First-principles data

WC predicts that the (0001) surface of Cu3Sn [P63/mmc] (8.6 Å film) has an E_vac − EF of 4.48 eV.